Calculated properties

orthorhombic TiSi (titanium monosilicide) (Pnma, #62), C_{i} diffusion
functional: RPBE on rescaled r2SCAN geometries
remark: not checked against measurements; reaching this path from the most stable site may cost more
E_m along [010] (no ZPE): 1.42 eV
energy barrier for [010] diffusion with zero-point vibrational energy from r2SCAN: 1.41 eV

orthorhombic IrSi (iridium monosilicide) (Pnma, #62), H_{i} diffusion
functional: r2SCAN+rVV10 on rescaled r2SCAN geometries
remark: not checked against measurements
E_m along [010] (no ZPE): 0.41 eV
energy barrier for [010] diffusion with zero-point vibrational energy from r2SCAN: 0.42 eV

NiSi (Pnma), F migration by the interstitial mechanism, on the way F takes a site of Si and pushes that atom out
functional: RPBE on rescaled r2SCAN geometries
remark: not checked against measurements
E_m along [010] (no ZPE): 0.62 eV
energy barrier for [010] diffusion with zero-point vibrational energy from r2SCAN: 0.59 eV

orthorhombic Ni2Si (dinickel silicide) (Pnma, #62), F_{i} diffusion
functional: r2SCAN meta-GGA
remark: not checked against measurements
E_m along [010] (no ZPE): 0.35 eV
ZPE-corrected diffusion barrier along [010]: 0.35 eV

orthorhombic RhSi (rhodium silicide) (Pnma, #62), H_{i} diffusion
functional: RPBE on rescaled r2SCAN geometries
remark: not checked against measurements
E_m along [010] (no ZPE): 0.38 eV
energy barrier for [010] diffusion with zero-point vibrational energy from r2SCAN: 0.42 eV